Simulation summary

We ran r²SCAN with semicore states on an O atom (bonded to 4 Zn at 1.92 to 2.07 Å) in amorphous InGaZnO4 (defect-free, quenched sample 3) (remark: such values missed their lab check; a learned potential made the glass) and found that its ¹⁷O C_Q is -1.96 MHz.